Simulation summary

Q: What does rVV10 give for tetradymite Bi$_{2}$Te$_{2}$S (strained +2.4% in shear between [11$\bar{2}$0] and [0001])?
A: The strain energy per atom is 1.182 meV atom⁻¹ and the shear stress component is 0.473 GPa.

Task: estimate the WC result for V$_{2}$ZnO$_{6}$ [Amm2] (+1% isotropic strain within the (001) plane).
Answer: strain energy per atom 1.441 meV atom⁻¹ and avg. in-plane stress (+ = tension) 1.573 GPa

Q: What does PET-OMat-S+D3(BJ) (machine-learned potential) give for Al$_{2}$In$_{2}$P$_{3}$As [R3m] (ε_[0001] = -1%, uniaxial)?
A: The strain energy per atom is 0.951 meV atom⁻¹ and the uniaxial stress (tension positive) is -1.255 GPa.

Task: estimate the vdW-DF3-opt2 result for Ca$_{2}$AsPS$_{6}$ [R3] (-0.5% isotropic strain within the (0001) plane).
Answer: strain energy per atom 0.339 meV atom⁻¹ and avg. in-plane stress (+ = tension) -0.437 GPa

Q: What does GAM give for PbSnGe$_{3}$Si$_{3}$ [Pm] (+1.6% isotropic strain within the (001) plane)?
A: The strain energy per atom is 4.683 meV atom⁻¹ and the avg. in-plane stress (+ = tension) is 1.871 GPa.

Q: What does vdW-DF2 give for AgLaOSe [P4/nmm] (ε_[001] = -1%, uniaxial)?
A: The strain energy per atom is 0.401 meV atom⁻¹ and the uniaxial stress (tension positive) is -0.541 GPa.

Q: What does LDA give for In$_{2}$Y$_{2}$Se$_{5}$S [Cm] (-4.5% uniaxial deformation along [001], cell otherwise fixed)?
A: The strain energy per atom is 14.83 meV atom⁻¹ and the uniaxial stress (tension positive) is -4.062 GPa.

Q: What does r2SCAN+D3(BJ)-ATM give for AlSr$_{2}$AsO$_{6}$ [Fm$\bar{3}$m] (ε_[111] = +1%, uniaxial)?
A: The strain energy per atom is 1.315 meV atom⁻¹ and the uniaxial stress (tension positive) is 3.928 GPa.

Q: What does rev-vdW-DF2 give for AlInS$_{3}$ [R3m] (+2.25% isotropic strain within the (0001) plane)?
A: The strain energy per atom is 8.403 meV atom⁻¹ and the avg. in-plane stress (+ = tension) is 2.678 GPa.

Q: What does PET-OMAD-S (machine-learned potential) give for hexagonal ZnS (ε_[11$\bar{2}$0] = -2.4%, uniaxial)?
A: The strain energy per atom is 3.453 meV atom⁻¹ and the uniaxial stress (tension positive) is -2.378 GPa.

Task: estimate the LDA result for Ga4Se3S5 [P1] (+1.2% biaxial strain in the (001) plane).
Answer: strain energy per atom 1.229 meV atom⁻¹ and avg. in-plane stress (+ = tension) 0.743 GPa

Task: estimate the PBEsol result for Mg2SSe [P-4m2] (-2.4% uniaxial strain along [001]).
Answer: strain energy per atom 1.011 meV atom⁻¹ and uniaxial stress (tension positive) -0.521 GPa